First-principles data

Calculations on La on Hf's site next to Si on Hf's site in HfO2 (Pca21) (charge 0, spin 1/2, about C1 symmetry) with hybrid DFT (HSE06) (remark: a lower, rearranged state exists; the electron may be partly the host's own) yield a total spin-up minus spin-down population of the Hf atoms of -0.02 electrons, a total spin-up minus spin-down population of the La atoms of 0.01 electrons, a total spin-up minus spin-down population of the O atoms of 1.01 electrons and a total spin-up minus spin-down population of the Si atoms of 0.00 electrons.
With PBEsol on HSE06 geometries, we obtain for a Si(Hf)-Si(Hf) pair in ordered Hf0.5Zr0.5O2 (Pc, no. 7) (ferroelectric orthorhombic phase with alternating (001) planes of Hf and Zr, q = +1, S = 1/2, near-C1 symmetry) (remark: a lower, rearranged state exists) a total spin-up minus spin-down population of the Hf atoms of 0.00 electrons, a total spin-up minus spin-down population of the O atoms of 1.02 electrons, a total spin-up minus spin-down population of the Si atoms of -0.01 electrons and a total spin-up minus spin-down population of the Zr atoms of -0.01 electrons.